Computed values

At the HSE06//r2SCAN+rVV10 level, the removal of one surface atom as SiF3(g) on Si0.5Ge0.5(100)-(2×1), with one H on each dimer atom, after adsorbing 4.9 HF per nm² (1.23 nm² cell) (remark: not checked against measurements; a rebuilt layer, which a real surface needn't reach; an upper bound; one random arrangement of the alloy) shows a lowest removal energy found among the sites, with any ligands supplied by the surface of 2.90 eV.
According to PBEsol + defect scattering theory, off-center Zr_Cu in CuAl2 [I4/mcm, tetragonal] (remark: not checked against measurements; a host atom left its site as it relaxed; may depend on the cell's size) has an isotropic average of the dilute-limit defect resistivity per at.% of 15.0 μΩ cm per at.%.
According to LC-ωPBE-D3(BJ)/SMD//B3LYP-D4, the process S(O)2(OH)(OOH) + Si2H6 → H2SO4 + SiH3(OSiH3) in the aqueous phase (solutes in molecular (undissociated) form, 1 M in pure water, implicit solvation only) (remark: checked against only a few measurements) has a Gibbs free energy of reaction at 25 °C of -516.6 kJ mol⁻¹.
At the r2SCAN meta-GGA level, an In atom (bonded to 5 O; 3.50 Å from the defect) at interstitial H (charge -1; as a hydroxyl; nearest metals In at 2.5 Å, Zn at 2.6 Å, In at 2.7 Å, In at 2.7 Å and In at 3.0 Å) in amorphous 4:1:1 indium-gallium-zinc oxide (remark: not checked against measurements; a learned potential made the glass; it may ionize in a larger cell; metals trap two of the electrons, and in HSE06 such forms are almost never as stable as charge +1; without the cell's charged background, about 0.2 eV higher per unit of positive charge; with the core hole its sign may differ) shows an initial-state indium 1s core-electron binding energy minus its mean value in the film without defects of -0.41 eV and an initial-state In 1s core-level binding energy shift relative to the same atom in the defect-free structure of -0.05 eV.
At the r2SCAN + transition-state theory level, interstitial H in amorphous In-Ga oxide (In:Ga = 3:1) (mean over sites) (remark: a learned potential made the glass; not checked against measurements; in r2SCAN it would probably ionise first at some sites) shows a log10 of the jump rate in Hz at 100 °C, lowest-barrier H hop between metal neighbours, charge state -1 of 3.4, a log10 of the jump rate in Hz at 250 °C, lowest-barrier H hop between metal neighbours, charge state -1 of 6.1 and a log10 of the jump rate in Hz at 400 °C, lowest-barrier H hop between metal neighbours, charge state -1 of 7.6.
According to DFT (PBEsol), Li2Rh3B2 [Pbam, orthorhombic] (after r2SCAN structural relaxation, unit cell with c < a < b) has an average carrier speed at the Fermi level of 6.44 ×10⁵ m/s.
At the HSE06-D3(BJ)//r2SCAN+rVV10 level, bis(ethylcyclopentadienyl)ruthenium adsorbed on a full inhibitor layer of butanal (bound by butanal → C4H8O*; 0.9 per nm²) on non-crystalline Si3N4 with 4.3 surface NH2 and 4.3 surface NH per square nanometer (surface cell area 1.16 nm²) (remark: not checked against measurements; one patch of a glass that a learned potential made; the slab has a lower form) shows an E_ads of the molecule (negative = bound) of -1.18 eV.
According to LC-ωPBE-D3(BJ)/SMD//B3LYP-D4 with no outer waters, the aqueous conversion of [Ni(H3SiO4)2(H2O)4] (octahedral, triplet, ligand bound by 1 O and 1 OH, protonated at O ×5 and coordinated O) to [Ni(H3SiO4)2(H2O)3] (square pyramidal, triplet, ligand bound by 2 O, protonated at O ×6) (balanced by liquid water; ligand, in any protonation state: silicate) (remark: not checked against measurements) has a standard Gibbs free energy change at 25 °C of 9.7 kJ mol⁻¹.
According to rev-vdW-DF2, SiHCl adsorbed on the Si-terminated NbSi2(10-12) surface (remark: this method missed its lab check) has a formation energy relative to SiH4(g), HCl(g) and H2(g) of -1.72 eV.
At the LAK + Boltzmann transport level, CsCl-type NiAl(110) with 4.3 Cl atoms per nm², deposited at random and annealed (mean of 2 samples, 93 Å² surface cell) (remark: the same calculation in r2SCAN missed its lab check on pure metals) shows a 1 − p, with p the Fuchs specularity parameter (0 for specular reflection) of 0.639, a surface-scattering contribution to the resistivity–thickness product per surface, thick-film limit, averaged over current directions of 8.89 μΩ cm nm, a (ρ_film − ρ0)·t/2 for a thick film with two identical surfaces, j ∥ [001] of 7.01 μΩ cm nm and a (ρ_film − ρ0)·t/2 for a thick film with two identical surfaces, j ∥ [1-10] of 10.77 μΩ cm nm.
At the ωB97M-V//ωB97X-D3(BJ) level, (LiH)2(g) → 2 LiH(g) (remark: not checked against measurements) shows a bond dissociation energy at 0 K of 1.89 eV.
According to r2SCAN+rVV10, C2H4 on (1×1)-H/Ru(0001), H at fcc sites (molecularly adsorbed at 0.99 per nm²) has a net charge of the adsorbed species by Bader partitioning of 0.01 e and a work function change upon adsorption of -0.10 eV.
At the LC-ωPBE-D3(BJ)/SMD//B3LYP-D4 level, the aqueous oxidation of the Si-Si bond of SiH2(OH)-Si(SiH3)3 (a cluster model of silicon) by HO2⁻ (3 further explicit waters, etchant at 1 mol/L, multistep oxidation) (remark: this method missed its lab check) shows a Gibbs free energy of the reactant complex relative to the separated reactants at 25 °C of -15.3 kJ mol⁻¹, a Gibbs free energy change at 25 °C from the separated reactants to transition state 1 (Si-O bond-forming step) of 24.7 kJ mol⁻¹, a ΔG of the adduct intermediate with respect to the separate reactants at 25 °C of -2.4 kJ mol⁻¹, a Gibbs free energy of TS2 (Si–O bond formation, Si–Si and O–O bond cleavage) relative to the separated reactants at 25 °C of 35.2 kJ mol⁻¹ and a G(product complex) − G(separated reactants) at 25 °C of -501.2 kJ mol⁻¹.
According to LAK on r2SCAN geometries, an O atom (bonded to 1 In, 2 Ga and 1 Zn; 3.87 Å from the defect) at an O vacancy (charge +2; the missing O was bonded to 1 In, 1 Ga and 1 Zn; nearest metals Zn at 2.1 Å, Ga at 2.7 Å, In at 2.9 Å, Zn at 3.4 Å and Ga at 3.5 Å) in amorphous 1:2:1 indium-gallium-zinc oxide (remark: such values missed their lab check; a learned potential made the glass; includes a lasting rearrangement of the glass) has a ¹⁷O quadrupole coupling constant (C_Q) of 4.51 MHz.
According to r2SCAN meta-GGA, zinc substituted for nickel at the (110) twin boundary in MnP-structured NiSi (most compressed Ni substitutional site, solute coverage 1/0.68 nm⁻²) (remark: not checked against measurements) has a segregation energy relative to a substitutional site in bulk NiSi (negative = favorable segregation) of -0.01 eV.
At the LAK on r2SCAN geometries level, an O atom (bonded to 2 In and 1 Ga; 3.77 Å from the defect) at interstitial H (charge -1; as H on metal; nearest metals In at 1.7 Å, Ga at 1.9 Å, Ga at 2.9 Å, In at 3.4 Å and In at 3.5 Å) in amorphous InGaZnO4 (remark: such values missed their lab check; a learned potential made the glass; usually not the lowest form at this charge) shows a ¹⁷O quadrupole coupling constant (C_Q) of 5.92 MHz.
According to ωB97X-D3(BJ), gaseous COBr2 (name: carbonyl bromide) has a C-O internuclear distance of 1.171 Å, a center–ligand internuclear distance R(C–Br) of 1.906 Å, an angle between two C–Br bonds of 112 deg and a Br–C–O angle of 124 deg.
At the HSE06 ΔSCF level, an O atom (bonded to 1 Al at 1.74 Å and 2 In at 2.09 to 2.14 Å; 2.3 Å into the amorphous InGaZn4O7 from the interface) in a stack of amorphous Al2O3 film on amorphous InGaZn4O7 (remark: atoms' shifts narrowly missed their lab check; one small model of the interface) shows an O 1s binding energy shift relative to the average inside the amorphous InGaZn4O7 of 0.01 eV.
According to ωB97M-V//ωB97X-D3(BJ), the gas-phase dissociation Hthd⁻ → (CH3)3CCCHC(O)C(CH3)3⁻ + OH (parent molecule: 2,2,6,6-tetramethyl-3,5-heptanedione (enol)) (remark: not checked against measurements; more diffuse functions might bind the anion more; the ion is at best metastable; a dipole-bound anion wouldn't show in this basis) has a dissociation energy at 0 K of 3.63 eV.
At the r2SCAN-D4//ωB97X-D3(BJ) level, the gas-phase ion-pair formation e⁻ + Si(OEt) → Si⁻ + OEt⁺ (rearranged) + e⁻ (remark: not checked against measurements) shows a thermochemical onset at 0 K of 9.27 eV.
At the harmonic transition-state theory on RPBE//rev-vdW-DF2 level, the reaction Rh(acac)(CO)2* + O* → Rh(CH3C(O)CHC(CH2)O)(CO)2* + OH* on Rh(111) precovered with 7.6 O per nm² (1.57 nm² cell, acac: acetylacetonate) (remark: the layer rearranges into a higher form than its reference, and a lower one may exist; the search may have missed a lower arrangement of the layer; may be too fast, as any rise to the separated fragments isn't counted) shows a common logarithm of the rate constant of the forward reaction in s⁻¹ per site, at 200 °C and unit coverages of -0.2, a common logarithm of the rate constant of the forward reaction in s⁻¹ per site, at 300 °C and unit coverages of 2.0 and a common logarithm of the rate constant of the forward reaction in s⁻¹ per site, at 400 °C and unit coverages of 3.5.
According to DFT-LDA, polar orthorhombic ZrO2 with Sn substituting for 25% of the cations (fully relaxed Zr24Sn8O64 supercell, one special quasi-random structure) (remark: not checked against measurements; uncertain, as one strain is very soft) has a bulk modulus (Voigt–Reuss–Hill average) of 166 GPa and a shear modulus G (VRH) of 97 GPa.
At the RPBE//rev-vdW-DF2 level, CH3CHC adsorbed at the Ru/Si-terminated (110) face of CsCl-type RuSi (remark: the same calculation in rev-vdW-DF2 missed its lab check) shows a formation energy relative to CH4(g) and H2(g) of 3.75 eV.
At the r2SCAN+rVV10 level, a regular Si-O bond near the interface of SiO2 on the polar faces of Al0.25Ga0.75N (1.6 Å into the amorphous SiO2 from interface 1, the metal face, (0001), of Al0.25Ga0.75N against SiO2, total charge 0, reaction: Si-O + H2 → Si-H + H-O) (remark: one path at one site in one model; may include a change elsewhere in the stack; not checked against measurements) shows an initial-state energy relative to the isolated neutral site and gas-phase H2 of -0.08 eV, a TS energy referenced to the separated reactants, neutral site and gas-phase H2 of 1.16 eV and an energy change from the isolated neutral site and gaseous H2 to the final state of -0.36 eV.